First-principles data

TiSn2Pt2Te10 (P3m1)
functional: rev-vdW-DF2
V/N: 28 Å³ per atom

orthorhombic Ag2GeSTe2 (#36), uniaxial strain ∥ [100]: +1.6%
functional: B1WC
calculated min. direct gap: 0.866 eV
median of the optical transition energies: 3.714 eV

monoclinic ordered Mg0.5Hg0.5Te (#15)
functional: hybrid DFT (HSE06)
calculated min. direct gap: 2.063 eV

monoclinic FeCo2Pt5Ni2 (#10)
functional: optB86b-vdW
DOS within ~0.2 eV of EF: 1.094 states/eV per atom
spin polarization ratio near the Fermi energy: -53.55 %
maximum atom-resolved spin moment: 2.891 Bohr magnetons

rhombohedral ZnAl4Sb4S (#160)
functional: SevenNet-0 (machine-learned potential)
remark: without LO-TO splitting
ω_max(Γ): 414 cm⁻¹

cubic NiRu (#221)
functional: hybrid DFT (HSE06)
calculated energy band gap: 0.0 eV

BiCuO2 (R-3m)
functional: RS-DDH+SOC
calculated min. direct gap: 2.547 eV

tetragonal ordered InAs0.25P0.25Sb0.5 (#82)
functional: SG4
V/N: 30 Å³ per atom

C22H24Te4 (P-1)
functional: r2SCAN+D3(BJ)
lowest optical phonon frequency at Γ (imaginary shown as negative): 10.24 cm⁻¹

Mg2AlSbN4 (Pmn21), +1.5% uniaxial strain along [001]
functional: DFT (r2SCAN)
V/N: 13 Å³ per atom

rhombohedral InGa3BSb5 (#160)
functional: DFT (r2SCAN)
DOS within ~0.2 eV of EF: 0.048 states/eV per atom

tetragonal ordered Sr2Zn0.5Cd0.5Sn2OS6 (#81), lattice fixed to that of Sr4ZnCdGe4O2S12
functional: hybrid DFT (HSE06)
me*: 0.27 m_0

hexagonal Ga2GeN (#194), 12 GPa
functional: DFT (LDA)
DOS within ~0.2 eV of EF: 0.317 states/eV per atom

monoclinic Zn4SbP3Br4 (#8)
functional: GAM
remark: doubtful: it includes the strain energy of another functional's geometry
heat of formation: -0.5 eV/atom

rhombohedral MgLa2SiO6 (#148)
functional: RS-DDH
calculated energy band gap: 6.0 eV

tetragonal gallium bismuthide (GaBi) (#87)
functional: DFT (r2SCAN)
DOS within ~0.2 eV of EF: 0.469 states/eV per atom

tetragonal Sr3Hf2S7 (#139)
functional: DFT (r2SCAN)
reciprocal of the direction-averaged inverse hole effective mass: 0.735 m_0

orthorhombic CrAu2 (#62), 3 GPa
functional: DFT-PBEsol
V/N: 16 Å³ per atom

cubic ZrPtPb (#216)
functional: DFT-PBEsol
lowest optical phonon frequency at Γ (imaginary shown as negative): 142.8 cm⁻¹
average electronic part of the relative permittivity: 19.69
n_avg (long-wavelength limit, mean over directions): 4.437
signed birefringence (nε − nω): 0.000

monoclinic PdCo3SiGe3 (#8), biaxially strained by -1.6% in the (100) plane
functional: r2SCAN+rVV10
DOS within ~0.2 eV of EF: 0.475 states/eV per atom
E_strain: 4.590 meV atom⁻¹
average in-plane normal stress (+ tensile, − compressive): -3.644 GPa

monoclinic Ca2ZnNSb (#11), biaxially strained by +1% in the (100) plane
functional: PET-OMAD-S (machine-learned potential)
E_strain: 1.366 meV atom⁻¹
average in-plane normal stress (+ tensile, − compressive): 1.011 GPa

C4H7BrINTe2 (Cc), at 3 GPa
functional: MS-B86bl
me*: 1.75 m_0

monoclinic TaOBr2I (#12)
functional: r2SCAN+D3(BJ)
remark: doubtful: it includes the strain energy of another functional's geometry
heat of formation: -1.7 eV/atom

rhombohedral CsCl3 (#166)
functional: hybrid DFT (HSE06)
me*: 1.51 m_0

cubic strontium molybdate(IV) (#221)
functional: DFT (r2SCAN)
DOS within ~0.2 eV of EF: 0.364 states/eV per atom
polycrystalline shear modulus in the Voigt-Reuss-Hill approximation: 90.75 GPa
VRH Young's modulus: 236.7 GPa
elastic stiffness constant C11: 377.0 GPa
elastic stiffness constant C12: 113.2 GPa
elastic stiffness constant C44: 70.38 GPa
measured: shear modulus 70 GPa (cubic perovskite)

trigonal LaTiNi2Ge2 (#164)
functional: TM
remark: doubtful: it includes the strain energy of another functional's geometry
heat of formation: -0.8 eV/atom

monoclinic Ti2ZrMoSe8 (#12)
functional: DFT (r2SCAN)
magnetization M: 0.2 μB/atom

monoclinic Y4Hf3Ge3O18 (#8)
functional: DFT-PBEsol
remark: doubtful
reciprocal of the direction-averaged inverse hole effective mass: 1.511 m_0

monoclinic PbH3BCl5NSi (#11)
functional: r2SCAN+rVV10
me*: 0.91 m_0

CsCl-type yttrium antimonide
functional: MS-PBEl
remark: doubtful
average band velocity magnitude at EF: 3.521 10⁵ m/s

tetragonal CrPt2Ga (#123)
functional: DFT (LDA)
remark: doubtful: it includes the strain energy of another functional's geometry
heat of formation: -0.3 eV/atom

orthorhombic HfZr2Ru4Ge2Si2 (#71)
functional: DFT (LDA)
DOS within ~0.4 eV of EF: 0.639 states/eV per atom